Relaxed structures from a DFT study of CH3CH2C adsorbed on Si-terminated HfSi(210) (axes b < c < a)

They can include metastable forms and reference structures, such as a clean host or a free molecule. Learned potentials proposed many of the starting structures, and made any amorphous part.

A slab (C3H5Hf24Si24), relaxed in rev-vdW-DF2 with the first 20 atoms held:
56
Lattice="11.48 0 0 -4.7718 9.3161 0 0 0 22.5" pbc="T T F"
Si 0.788 1.233 6
Si 4.815 4.577 6
Si -1.598 5.891 6
Si 2.429 9.235 6
Hf 9.566 1.217 6.156
Hf 3.223 2.393 6.156
Hf 7.18 5.875 6.156
Hf 0.837 7.051 6.156
Hf 6.514 2.595 6.669
Hf 0.172 3.771 6.669
Hf 4.129 7.253 6.669
Hf -2.214 8.428 6.669
Si 4.923 0.411 6.825
Si 8.95 3.754 6.825
Si 2.537 5.069 6.825
Si 6.564 8.412 6.825
Si 2.329 3.303 8.543
Si 7.395 4.618 8.543
Si -0.057 7.961 8.543
Si 5.009 9.276 8.543
Hf 4.685 4.615 8.748
Hf 2.304 9.291 8.745
Hf 0.741 1.106 8.753
Hf -1.648 5.769 8.768
Hf 1.643 5.992 9.228
Hf 4.038 1.342 9.251
Hf 9.169 2.485 9.26
Hf 6.796 7.134 9.252
Si 4.065 7.186 9.338
Si 6.446 2.54 9.367
Si 0.072 3.756 9.358
Si -2.309 8.419 9.351
Hf 2.268 3.349 11.18
Hf 7.349 4.562 11.172
Si 2.536 7.931 11.225
Hf -0.161 7.992 11.181
Si -0.099 2.101 11.291
Hf 4.945 9.227 11.298
Si 4.947 3.341 11.371
Si -2.542 6.745 11.368
Hf 1.61 0.102 11.628
Hf -0.767 4.789 11.631
Hf 4.367 5.917 11.611
Hf 6.764 1.252 11.688
Si 3.989 1.196 12.072
Si 9.089 2.676 12.087
Si 1.625 5.852 12.056
Si 6.652 7.224 12.076
C 8.657 1.005 12.857
H 6.666 1.022 13.855
C 7.804 0.903 14.089
H 2.92 8.046 14.225
H 7.961 1.763 14.763
C 3.143 8.908 14.869
H 4.171 8.795 15.246
H 2.448 8.893 15.722

A slab (C3H5Hf24Si24), relaxed in rev-vdW-DF2 with the first 20 atoms held:
56
Lattice="11.48 0 0 -4.7718 9.3161 0 0 0 22.5" pbc="T T F"
Si 0.788 1.233 6
Si 4.815 4.577 6
Si -1.598 5.891 6
Si 2.429 9.235 6
Hf 9.566 1.217 6.156
Hf 3.223 2.393 6.156
Hf 7.18 5.875 6.156
Hf 0.837 7.051 6.156
Hf 6.514 2.595 6.669
Hf 0.172 3.771 6.669
Hf 4.129 7.253 6.669
Hf -2.214 8.428 6.669
Si 4.923 0.411 6.825
Si 8.95 3.754 6.825
Si 2.537 5.069 6.825
Si 6.564 8.412 6.825
Si 2.329 3.303 8.543
Si 7.395 4.618 8.543
Si -0.057 7.961 8.543
Si 5.009 9.276 8.543
Hf 4.69 4.632 8.746
Hf 2.299 9.274 8.748
Hf 0.738 1.111 8.768
Hf -1.646 5.764 8.754
Hf 4.029 1.334 9.231
Si 6.451 2.528 9.338
Hf 9.182 2.475 9.252
Hf 1.652 6 9.251
Hf 6.782 7.143 9.261
Si 0.077 3.761 9.351
Si 4.059 7.199 9.364
Si -2.314 8.413 9.359
Hf 2.225 3.335 11.18
Si 4.924 3.274 11.236
Hf -0.117 8.007 11.18
Hf 4.965 9.219 11.172
Hf 7.338 4.565 11.291
Si -2.484 6.758 11.294
Si -0.154 2.087 11.369
Si 2.563 7.999 11.37
Hf 1.618 0.13 11.632
Hf 6.753 1.258 11.611
Hf -0.775 4.76 11.628
Hf 4.379 5.913 11.683
Si 4.012 1.193 12.06
Si 9.04 2.563 12.077
Si 1.603 5.855 12.071
Si 6.703 7.332 12.095
C 6.269 5.653 12.847
H 4.268 5.604 13.825
C 5.406 5.493 14.063
H 5.446 4.452 14.427
H 5.529 7.515 14.873
C 5.65 6.475 15.212
H 6.677 6.357 15.585
H 4.95 6.297 16.042

A slab (C3H5Hf24Si24), relaxed in rev-vdW-DF2 with the first 20 atoms held:
56
Lattice="11.48 0 0 -4.7718 9.3161 0 0 0 22.5" pbc="T T F"
Si 0.788 1.233 6
Si 4.815 4.577 6
Si -1.598 5.891 6
Si 2.429 9.235 6
Hf 9.566 1.217 6.156
Hf 3.223 2.393 6.156
Hf 7.18 5.875 6.156
Hf 0.837 7.051 6.156
Hf 6.514 2.595 6.669
Hf 0.172 3.771 6.669
Hf 4.129 7.253 6.669
Hf -2.214 8.428 6.669
Si 4.923 0.411 6.825
Si 8.95 3.754 6.825
Si 2.537 5.069 6.825
Si 6.564 8.412 6.825
Si 2.329 3.303 8.543
Si 7.395 4.618 8.543
Si -0.057 7.961 8.543
Si 5.009 9.276 8.543
Hf 4.687 4.614 8.747
Hf 2.305 9.283 8.745
Hf 0.745 1.101 8.755
Hf -1.646 5.764 8.764
Hf 4.024 1.337 9.237
Hf 1.642 5.989 9.235
Hf 9.172 2.485 9.274
Hf 6.79 7.14 9.254
Si 4.064 7.188 9.343
Si -2.308 8.412 9.35
Si 6.447 2.533 9.366
Si 0.076 3.751 9.355
Hf 2.267 3.346 11.178
Hf 7.356 4.556 11.164
Hf -0.151 7.993 11.177
Si -0.102 2.1 11.305
Si 2.545 7.929 11.256
Hf 4.959 9.22 11.301
Si 4.955 3.33 11.353
Si -2.526 6.739 11.356
Hf 1.611 0.098 11.625
Hf -0.761 4.779 11.634
Hf 4.365 5.907 11.608
Hf 6.783 1.239 11.694
Si 6.672 7.185 12.049
Si 4.002 1.186 12.064
Si 9.098 2.684 12.11
Si 1.628 5.846 12.064
C 8.532 1.081 12.911
H 5.313 9.001 13.564
C 9.275 0.369 14
H 3.046 8.095 14.315
H 9.886 1.072 14.595
C 3.635 8.811 14.908
H 7.703 0.125 15.47
H 4.251 8.247 15.625

A slab (C3H5Hf24Si24), relaxed in rev-vdW-DF2 with the first 20 atoms held:
56
Lattice="11.48 0 0 -4.7718 9.3161 0 0 0 22.5" pbc="T T F"
Si 0.788 1.233 6
Si 4.815 4.577 6
Si -1.598 5.891 6
Si 2.429 9.235 6
Hf 9.566 1.217 6.156
Hf 3.223 2.393 6.156
Hf 7.18 5.875 6.156
Hf 0.837 7.051 6.156
Hf 6.514 2.595 6.669
Hf 0.172 3.771 6.669
Hf 4.129 7.253 6.669
Hf -2.214 8.428 6.669
Si 4.923 0.411 6.825
Si 8.95 3.754 6.825
Si 2.537 5.069 6.825
Si 6.564 8.412 6.825
Si 2.329 3.303 8.543
Si 7.395 4.618 8.543
Si -0.057 7.961 8.543
Si 5.009 9.276 8.543
Hf 2.298 9.281 8.746
Hf 0.741 1.108 8.757
Hf 4.686 4.619 8.758
Hf -1.638 5.766 8.753
Hf 4.023 1.339 9.243
Hf 9.174 2.483 9.241
Hf 6.787 7.148 9.247
Hf 1.64 5.993 9.268
Si -2.306 8.414 9.341
Si 6.446 2.528 9.352
Si 0.08 3.754 9.362
Si 4.057 7.193 9.358
Hf 2.258 3.312 11.16
Hf 7.37 4.526 11.182
Hf 5.007 9.206 11.182
Si -2.585 6.749 11.269
Hf -0.135 7.954 11.292
Si 2.611 8.003 11.304
Si -0.135 2.078 11.352
Si 4.963 3.329 11.362
Hf 1.605 0.093 11.614
Hf 6.76 1.251 11.617
Hf 4.407 5.91 11.626
Hf -0.774 4.782 11.696
Si 3.99 1.221 12.042
Si 9.043 2.55 12.063
Si 1.757 5.814 12.117
Si 6.663 7.227 12.07
C 0.121 6.294 12.909
H -0.128 8.38 13.524
C -0.052 7.328 13.976
H -1.035 7.213 14.468
H 2.033 7.63 14.532
C 1.067 7.421 15.018
H 1.159 6.469 15.559
H 0.863 8.221 15.746
